Calculated properties

Calculations on Ca$_{4}$Zn$_{2}$N$_{2}$BiSb (space group #123) with GGA-PBEsol (remark: without LO-TO splitting) yield a highest optical phonon frequency at Γ of 492 cm-1.
Calculations on NiPt$_{2}$Cu$_{3}$ (space group #47) with EAM (force field) (remark: without LO-TO splitting) yield a highest optical phonon frequency at Γ of 264 cm-1.
Calculations on MgTiTe$_{2}$ (space group #194) with PET-OMat-S (machine-learned potential) (remark: without LO-TO splitting) yield a highest optical phonon frequency at Γ of 241 cm-1.
Calculations on Ni$_{3}$PdInBi (space group #187) with HSE06 hybrid DFT (remark: without LO-TO splitting) yield a highest optical phonon frequency at Γ of 214 cm-1.
With SevenNet-l3i5 (machine-learned potential), we obtain for BaRhIrSn$_{2}$ (space group #129) (remark: without LO-TO splitting) a highest optical phonon frequency at Γ of 156 cm-1.
Calculations on Zr$_{4}$CuZnGa$_{2}$ (space group #166) with PET-OMat-S (machine-learned potential) (remark: without LO-TO splitting) yield a highest optical phonon frequency at Γ of 204 cm-1.
With PET-OMat-S (machine-learned potential), we obtain for MoRu$_{12}$ (space group #204) (remark: without LO-TO splitting) a highest optical phonon frequency at Γ of 244 cm-1.
With GGA-PBEsol, we obtain for ZrIrCuIn (space group F-43m) (remark: without LO-TO splitting) a highest optical phonon frequency at Γ of 190 cm-1.